At the DFT-r2SCAN level, chromium diffusing interstitially in c-In2O3 (path: the lowest for long-range travel, charge +3) (remark: depends on the cell's size; a rival form or path lies close; the supercell may bias an open shell's anisotropy; not checked against measurements) shows a minimum eigenvalue of ΔPij = Pij(saddle) − ⟨Pij(ground state)⟩, averaged over orientations, P being the elastic dipole tensor (positive for expansion) of -9.6 eV, a second-largest eigenvalue of the migration dipole tensor P_sad − ⟨Pgs⟩, ground state averaged over its orientations, positive sign for dilation of 11.2 eV and a largest eigenvalue of ΔPij = Pij(saddle) − ⟨Pij(ground state)⟩ averaged over orientations (positive for lattice expansion) of 15.2 eV.
According to DFT-PBEsol, cobalt diffusing interstitially in Si2N2O (No. 36) (path: the lowest for long-range travel along one line, charge 0) (remark: a rival form or path lies close; the supercell may bias an open shell's anisotropy; not checked against measurements) has a minimum eigenvalue of ΔPij = Pij(saddle) − ⟨Pij(ground state)⟩, averaged over orientations, P being the elastic dipole tensor (positive for expansion) of -2.7 eV, a second-largest eigenvalue of the migration dipole tensor P_sad − ⟨Pgs⟩, ground state averaged over its orientations, positive sign for dilation of -0.2 eV and a largest eigenvalue of ΔPij = Pij(saddle) − ⟨Pij(ground state)⟩ averaged over orientations (positive for lattice expansion) of 2.7 eV.
At the DFT-PBEsol level, manganese diffusing interstitially in rhombohedral LaAlO3 (No. 167) (path: the lowest for long-range travel along one line, charge 0) (remark: rough, as the host's stress is far from linear; a rival form or path lies close; the supercell may bias an open shell's anisotropy; not checked against measurements) shows a minimum eigenvalue of ΔPij = Pij(saddle) − ⟨Pij(ground state)⟩, averaged over orientations, P being the elastic dipole tensor (positive for expansion) of -7.5 eV, a second-largest eigenvalue of the migration dipole tensor P_sad − ⟨Pgs⟩, ground state averaged over its orientations, positive sign for dilation of -4.5 eV and a largest eigenvalue of ΔPij = Pij(saddle) − ⟨Pij(ground state)⟩ averaged over orientations (positive for lattice expansion) of 25.4 eV.
At the DFT-PBEsol level, iron diffusing interstitially in cubic Y2O3 (path: the lowest for long-range travel, charge +3) (remark: the supercell may bias an open shell's anisotropy; not checked against measurements) shows a minimum eigenvalue of ΔPij = Pij(saddle) − ⟨Pij(ground state)⟩, averaged over orientations, P being the elastic dipole tensor (positive for expansion) of -9.3 eV, a second-largest eigenvalue of the migration dipole tensor P_sad − ⟨Pgs⟩, ground state averaged over its orientations, positive sign for dilation of -0.1 eV and a largest eigenvalue of ΔPij = Pij(saddle) − ⟨Pij(ground state)⟩ averaged over orientations (positive for lattice expansion) of 2.8 eV.
According to DFT-PBEsol, gallium diffusing interstitially in zinc-blende ZnS (path: the lowest for long-range travel, charge +3) (remark: a rival form or path lies close; not checked against measurements) has a minimum eigenvalue of ΔPij = Pij(saddle) − ⟨Pij(ground state)⟩, averaged over orientations, P being the elastic dipole tensor (positive for expansion) of -2.1 eV, a second-largest eigenvalue of the migration dipole tensor P_sad − ⟨Pgs⟩, ground state averaged over its orientations, positive sign for dilation of 2.3 eV and a largest eigenvalue of ΔPij = Pij(saddle) − ⟨Pij(ground state)⟩ averaged over orientations (positive for lattice expansion) of 3.8 eV.
According to DFT-r2SCAN, migration of the Fe_Al–V_Al pair in theta-Al2O3 (path: the lowest for long-range travel along one line, charge -3) (remark: a rival form or path lies close; the supercell may bias an open shell's anisotropy; not checked against measurements) has a minimum eigenvalue of ΔPij = Pij(saddle) − ⟨Pij(ground state)⟩, averaged over orientations, P being the elastic dipole tensor (positive for expansion) of -12.6 eV, a second-largest eigenvalue of the migration dipole tensor P_sad − ⟨Pgs⟩, ground state averaged over its orientations, positive sign for dilation of 0.0 eV and a largest eigenvalue of ΔPij = Pij(saddle) − ⟨Pij(ground state)⟩ averaged over orientations (positive for lattice expansion) of 2.6 eV.
At the DFT-PBEsol level, antimony diffusing interstitially in BN (No. 216) (path: the lowest for long-range travel, charge +3) (remark: depends on the cell's size; a rival form or path lies close; not checked against measurements) shows a minimum eigenvalue of ΔPij = Pij(saddle) − ⟨Pij(ground state)⟩, averaged over orientations, P being the elastic dipole tensor (positive for expansion) of -10.6 eV, a second-largest eigenvalue of the migration dipole tensor P_sad − ⟨Pgs⟩, ground state averaged over its orientations, positive sign for dilation of 8.2 eV and a largest eigenvalue of ΔPij = Pij(saddle) − ⟨Pij(ground state)⟩ averaged over orientations (positive for lattice expansion) of 46.9 eV.
At the DFT-r2SCAN level, zinc diffusing interstitially in GaP (path: the lowest for long-range travel, charge 0) (remark: a rival form or path lies close; not checked against measurements) shows a minimum eigenvalue of ΔPij = Pij(saddle) − ⟨Pij(ground state)⟩, averaged over orientations, P being the elastic dipole tensor (positive for expansion) of -4.2 eV, a second-largest eigenvalue of the migration dipole tensor P_sad − ⟨Pgs⟩, ground state averaged over its orientations, positive sign for dilation of 0.0 eV and a largest eigenvalue of ΔPij = Pij(saddle) − ⟨Pij(ground state)⟩ averaged over orientations (positive for lattice expansion) of 2.5 eV.
According to DFT-r2SCAN, manganese diffusing interstitially in baddeleyite (ZrO2) (path: the lowest for long-range travel along one line, charge +2) (remark: a change of spin could lower the barrier; a rival form or path lies close; the supercell may bias an open shell's anisotropy; not checked against measurements) has a minimum eigenvalue of ΔPij = Pij(saddle) − ⟨Pij(ground state)⟩, averaged over orientations, P being the elastic dipole tensor (positive for expansion) of 2.2 eV, a second-largest eigenvalue of the migration dipole tensor P_sad − ⟨Pgs⟩, ground state averaged over its orientations, positive sign for dilation of 4.9 eV and a largest eigenvalue of ΔPij = Pij(saddle) − ⟨Pij(ground state)⟩ averaged over orientations (positive for lattice expansion) of 11.5 eV.
At the RPBE level, migration of the Re_Au–V_Au pair in Au (path: the lowest for long-range travel) (remark: the same calculation in PBEsol missed its lab check) shows a minimum eigenvalue of ΔPij = Pij(saddle) − ⟨Pij(ground state)⟩, averaged over orientations, P being the elastic dipole tensor (positive for expansion) of 1.7 eV, a second-largest eigenvalue of the migration dipole tensor P_sad − ⟨Pgs⟩, ground state averaged over its orientations, positive sign for dilation of 2.9 eV and a largest eigenvalue of ΔPij = Pij(saddle) − ⟨Pij(ground state)⟩ averaged over orientations (positive for lattice expansion) of 8.5 eV.
According to DFT-PBEsol, molybdenum diffusing interstitially in tetragonal GeO2 (path: the lowest for long-range travel along one line, charge +2) (remark: a rival form or path lies close; the supercell may bias an open shell's anisotropy; not checked against measurements) has a minimum eigenvalue of ΔPij = Pij(saddle) − ⟨Pij(ground state)⟩, averaged over orientations, P being the elastic dipole tensor (positive for expansion) of -23.4 eV, a second-largest eigenvalue of the migration dipole tensor P_sad − ⟨Pgs⟩, ground state averaged over its orientations, positive sign for dilation of -8.1 eV and a largest eigenvalue of ΔPij = Pij(saddle) − ⟨Pij(ground state)⟩ averaged over orientations (positive for lattice expansion) of 4.5 eV.
At the DFT-HSE06 level, copper diffusing interstitially in ZrSiO4 (No. 141) (path: the lowest for long-range travel along one line, charge +2) (remark: the supercell may bias an open shell's anisotropy; not checked against measurements) shows a minimum eigenvalue of ΔPij = Pij(saddle) − ⟨Pij(ground state)⟩, averaged over orientations, P being the elastic dipole tensor (positive for expansion) of -0.3 eV, a second-largest eigenvalue of the migration dipole tensor P_sad − ⟨Pgs⟩, ground state averaged over its orientations, positive sign for dilation of 1.5 eV and a largest eigenvalue of ΔPij = Pij(saddle) − ⟨Pij(ground state)⟩ averaged over orientations (positive for lattice expansion) of 2.0 eV.
According to DFT-HSE06, nickel diffusing interstitially in GaAs (path: the lowest for long-range travel, charge 0) (remark: the same calculation in r2SCAN missed its lab check) has a minimum eigenvalue of ΔPij = Pij(saddle) − ⟨Pij(ground state)⟩, averaged over orientations, P being the elastic dipole tensor (positive for expansion) of -2.0 eV, a second-largest eigenvalue of the migration dipole tensor P_sad − ⟨Pgs⟩, ground state averaged over its orientations, positive sign for dilation of -0.4 eV and a largest eigenvalue of ΔPij = Pij(saddle) − ⟨Pij(ground state)⟩ averaged over orientations (positive for lattice expansion) of -0.4 eV.
At the DFT-r2SCAN level, beryllium diffusing interstitially in anatase TiO2 (path: the lowest for long-range travel, charge +2) (remark: not checked against measurements) shows a minimum eigenvalue of ΔPij = Pij(saddle) − ⟨Pij(ground state)⟩, averaged over orientations, P being the elastic dipole tensor (positive for expansion) of -3.4 eV, a second-largest eigenvalue of the migration dipole tensor P_sad − ⟨Pgs⟩, ground state averaged over its orientations, positive sign for dilation of 2.2 eV and a largest eigenvalue of ΔPij = Pij(saddle) − ⟨Pij(ground state)⟩ averaged over orientations (positive for lattice expansion) of 7.7 eV.
At the DFT-PBEsol level, La migration by the interstitial mechanism in CaF2 (Fm-3m) (path: the lowest for long-range travel, charge +3) (remark: not checked against measurements) shows a minimum eigenvalue of ΔPij = Pij(saddle) − ⟨Pij(ground state)⟩, averaged over orientations, P being the elastic dipole tensor (positive for expansion) of 5.7 eV, a second-largest eigenvalue of the migration dipole tensor P_sad − ⟨Pgs⟩, ground state averaged over its orientations, positive sign for dilation of 10.1 eV and a largest eigenvalue of ΔPij = Pij(saddle) − ⟨Pij(ground state)⟩ averaged over orientations (positive for lattice expansion) of 11.6 eV.
At the DFT-HSE06 level, titanium diffusing interstitially in cubic Sc2O3 (No. 206) (path: the lowest for long-range travel, charge +2) (remark: the supercell may bias an open shell's anisotropy; not checked against measurements) shows a minimum eigenvalue of ΔPij = Pij(saddle) − ⟨Pij(ground state)⟩, averaged over orientations, P being the elastic dipole tensor (positive for expansion) of -11.7 eV, a second-largest eigenvalue of the migration dipole tensor P_sad − ⟨Pgs⟩, ground state averaged over its orientations, positive sign for dilation of 2.9 eV and a largest eigenvalue of ΔPij = Pij(saddle) − ⟨Pij(ground state)⟩ averaged over orientations (positive for lattice expansion) of 17.8 eV.
At the DFT-PBEsol level, boron diffusing interstitially in hexagonal La2O3 (No. 164) (path: the lowest for long-range travel within one plane, charge -1) (remark: a change of spin could lower the barrier; a rival form or path lies close; the supercell may bias an open shell's anisotropy; not checked against measurements) shows a minimum eigenvalue of ΔPij = Pij(saddle) − ⟨Pij(ground state)⟩, averaged over orientations, P being the elastic dipole tensor (positive for expansion) of -13.7 eV, a second-largest eigenvalue of the migration dipole tensor P_sad − ⟨Pgs⟩, ground state averaged over its orientations, positive sign for dilation of -9.2 eV and a largest eigenvalue of ΔPij = Pij(saddle) − ⟨Pij(ground state)⟩ averaged over orientations (positive for lattice expansion) of -4.3 eV.
According to RPBE, migration of the Pd_Nb–V_Nb pair in Nb (path: the lowest for long-range travel) (remark: an unconfirmed saddle; the same calculation in PBEsol missed its lab check) has a minimum eigenvalue of ΔPij = Pij(saddle) − ⟨Pij(ground state)⟩, averaged over orientations, P being the elastic dipole tensor (positive for expansion) of -3.8 eV, a second-largest eigenvalue of the migration dipole tensor P_sad − ⟨Pgs⟩, ground state averaged over its orientations, positive sign for dilation of 4.0 eV and a largest eigenvalue of ΔPij = Pij(saddle) − ⟨Pij(ground state)⟩ averaged over orientations (positive for lattice expansion) of 4.0 eV.